Simulation summary

Au substituting for Co in Na2CoSe2 (Ibam) (1 in 6) was studied in GAM (remark: not the ground state), where its DOS within ~0.4 eV of EF equals 0.522 states/eV per atom, its spin polarization near the Fermi level equals -78.78 %, its net spin magnetisation per cell equals 16 μB and its maximum local spin moment equals 2.228 μB.

LaAuSi (P6₃/mmc, No. 194) was studied in HSE06, where its DOS within ~0.4 eV of EF equals 0.394 states/eV per atom.

Neutral antisite Sc on the Pt sublattice (ScPt) in Sc₃Pt₂Au (P4/mmm, No. 123) (supercell of 24 atoms) was studied in OFR2 (remark: doubtful: the average over energy may be far from the value at the Fermi level itself, and can even change the other way), where its DOS within ~0.4 eV of EF equals 0.693 states/eV per atom.

Within PBEsol, Pt₂Ni₁₂Si₇ (P-6, No. 174) is found to have a DOS within ~0.4 eV of EF of 0.453 states/eV per atom, a Voigt–Reuss–Hill shear modulus of 68.83 GPa, an E_Hill of 187.1 GPa, an elastic stiffness coefficient c11 of 346.3 GPa, an elastic stiffness coefficient c12 of 188.7 GPa and an elastic stiffness coefficient c13 of 194.1 GPa.

TaNbIn (I4mm) was studied in r2SCAN+SOC, where its DOS within ~0.4 eV of EF equals 0.747 states/eV per atom.

Within HSE06, Sb substituting for Ge in Sn2GeSi2 (C2/m) (1 in 6) (remark: doubtful) is found to have a DOS within ~0.4 eV of EF of 0.262 states/eV per atom.

Within HSE06, a neutral Ge vacancy defect (VGe) (3-fold site) in Ge₂SbS₃ (P-1, No. 2) (supercell of 36 atoms) is found to have a DOS within ~0.4 eV of EF of 0.160 states/eV per atom.

Within LDA, a Pb substitutional on Ag (PbAg) (site 2 of 4) in AgAl (Fmm2, No. 42) (1 out of 12) is found to have a DOS within ~0.4 eV of EF of 0.374 states/eV per atom.

A neutral Ta vacancy defect (VTa) in HfTaSe₄ (P-3m1, No. 164) (supercell of 36 atoms) was studied in rev-vdW-DF2, where its DOS within ~0.4 eV of EF equals 0.376 states/eV per atom.

A Si substitutional on Al (SiAl) in ZrNbAlC (P-3m1, No. 164) (1 out of 8) was studied in r2SCAN, where its DOS within ~0.4 eV of EF equals 0.363 states/eV per atom.

Within SG4, a Ge substitutional on Sb (GeSb) (site 2 of 3) in Ba₂Rh₃PdSb₄ (C222, No. 21) (1 out of 12) is found to have a DOS within ~0.4 eV of EF of 0.675 states/eV per atom.

Au substituting for Ag in Zr2AgSe4 (I41/amd) (1 in 4) was studied in vdW-DF-C09, where its DOS within ~0.4 eV of EF equals 0.453 states/eV per atom.

Within PBEsol, Sr₄Mg₃ (P6/mmm, No. 191) is found to have a DOS within ~0.4 eV of EF of 1.107 states/eV per atom.

Within PBEsol, Sn₆As₂Se₃S (P-1, No. 2) is found to have a DOS within ~0.4 eV of EF of 0.416 states/eV per atom.

A neutral Al vacancy defect (VAl) (next to 10 Mg) in BaMg₉Al₃ (P-1, No. 2) (supercell of 26 atoms) was studied in HSE06, where its DOS within ~0.4 eV of EF equals 0.349 states/eV per atom.

A neutral Zn vacancy defect (VZn) in Rh₃Zn (I4/mmm, No. 139) (supercell of 32 atoms) was studied in PBEsol, where its DOS within ~0.4 eV of EF equals 0.958 states/eV per atom.